Simulation summary

Crystal	Space group	Functional	Result
KAgO2	#47	r2SCAN	B_0 54 GPa
Be2BPN4	#7	HSE06	calculated electronic band gap 6.56 eV